Computed values

an N dangling bond (backed by three Ga) with added H near the interface of Si3N4 on the polar faces of GaN, 1.0 Å into the GaN from interface 2, the N face, (000-1), of GaN against Si3N4 by r²SCAN (remark: one site in one model; a nearby site is lower; a lower state of another sort isn't counted; a lower structure may be missing; a form with H as a separate proton is probably lower; not checked against measurements) -> binding energy (positive if bound) relative to a free H atom (charge 0 before and after) 4.14 eV, binding energy (positive if bound) relative to a free H atom (Fermi level at the VBM of GaN) 4.14 eV